Computed values

r²SCAN+rVV10 gives the reaction N-H* + N-SiH(NMe2)2* → (N)2SiH(NMe2)* + HNMe2 (later ligand exchange; following N-H* + SiH(NMe2)3 → N-SiH(NMe2)2* + HNMe2; the grafted Si is bonded to one NH of the surface) on β-Si<sub>3</sub>N<sub>4</sub>(0001) surface with 6.0 NH<sub>2</sub>/nm² and 6.0 NH/nm² (1.50 nm² cell) (remark: may be largely strain) a zero-point energy correction to the reaction energy to the separated products of -0.04 eV.
r²SCAN+rVV10 gives the reaction NH3(g) → NH2* + H* (dissociative adsorption; NH2 goes to the Si atom and H to the Ge atom) at neighbouring atoms of two dimers in one row (bare Si and bare Ge) on clean Si(001)-(2×1) (2.36 nm² cell) (remark: a state with two lone dangling bonds may have a lower, spin-polarized form) a zero-point vibrational energy (ZPVE) correction to the reaction energy of the product relative to the separated reactants of -0.02 eV.
r²SCAN+rVV10 gives the etch step F2(g) → F (on 1 Al) + F (on 1 O) (F2 breaking its F-F bond) on bare (0001) surface of α-Al<sub>2</sub>O<sub>3</sub> (1.37 nm² cell) a change in zero-point energy from the separated reactants to the product of 0.03 eV.
r²SCAN+rVV10 gives the etch step F2(g) → F (on a further Si) + F (on its neighbour Si), with the surface's Si-Si and Si-Si parted (the first reaction of F2 near the Si-Si back bond of (*Si)2(*SiH)SiH) on mono-H-terminated Si(100)-(2×1) (one H bonded to each dimer atom) (1.18 nm² cell) a zero-point vibrational energy correction to the reaction energy, separated reactants to product of 0.04 eV.
r²SCAN+rVV10 predicts that the ligand transfer O* + SOCl2 → O-SOCl* + Cl*, which hands Cl to a top In atom (originally bonded to 5 O) on bare (111) facet of bixbyite-structured In<sub>2</sub>O<sub>3</sub> (1.78 nm² cell) (remark: the ligand ends on another atom) has a zero-point vibrational energy correction to the reaction energy, separated reactants to product of 0.04 eV.
r²SCAN+rVV10 gives the ligand transfer F* + NbCl5 → Cl* + NbFCl4, which hands Cl to a top Ga atom (originally bonded to 3 F and 2 O) on fluorinated (010)-oriented beta-phase Ga<sub>2</sub>O<sub>3</sub>, fluorine areal density 11.6×10¹⁴ cm⁻² (1.37 nm² cell) (remark: the ligand ends on another atom; the surface is metastable, as it has a lower form) a change in zero-point energy from the separated reactants to the separated products of 0.00 eV.
r²SCAN+rVV10 predicts that the etch step *PtF4 + *F → PtF5(g) (the Pt is an adatom, and takes F from the terrace) on Pt(111) with 3.7 F/nm² on the terrace (1.07 nm² cell) (remark: its electronic state is in doubt; other bonds change too; the open-shell product is less sure) has a zero-point correction to the reaction energy to the separated products of 0.00 eV.
r²SCAN+rVV10 gives the reaction SiMe3(NMe2) → SiMe3* + NMe2* (dissociative adsorption) on clean ZnO(10-10) surface (wurtzite, B4) (1.34 nm² cell) (remark: a structure isn't fully relaxed; charge probably enters the slab's conduction band, so it's sensitive to the k-mesh and method) a zero-point vibrational energy (ZPVE) correction to the reaction energy of the product relative to the separated reactants of -0.02 eV.
r²SCAN+rVV10 predicts that the reaction Si-C + HF → Si-F + H-C of one molecule with one Si-C bond in amorphous SiBCN with 8% H (modelled as Si28B24N54C8H10) (at one 1.96 Å bond picked as typical, with the attacked Si bonded to 3 N and 1 C, and the leaving C to 1 B and 3 Si at angles of 80°, 108° and 134° to the bond) (remark: the glass is a bond-switching model; other bonds change too; this glass's gap and easiest reactions may be those of defects; the molecule splits at another bond first) has a ΔZPE of reaction (vs. free molecule + bare glass) of 0.16 eV.
r²SCAN+rVV10 gives the reaction H(g) + SiH3* → SiH2* + H2(g) (abstraction by a radical) at a surface Si atom at a step's edge on H-covered 4H-SiC(000-1) with bilayer steps, apart from the reacting sites (a neighbouring Si bears H, 2.62 nm² cell) a zero-point correction to ΔE<sub>rxn</sub>, from the separated reactants to the separated products of 0.02 eV.
r²SCAN+rVV10 gives the etch step (*Cl)2(*O)(*OH)TiCl2 → the surface without it + TiCl4(g) (TiCl4 leaving; once the site has reacted with 4 HCl) on bare anatase TiO<sub>2</sub>(101) (1.16 nm² cell) a zero-point correction to the reaction energy to the separated products of 0.01 eV.
r²SCAN+rVV10 gives the reaction Mg (adatom) + In (top layer) → Mg (top layer) + In (adatom) (an adatom's exchange into the top layer) on clean InP(110) (1.47 nm² cell) a zero-point vibrational contribution to the energy of reaction of 0.00 eV.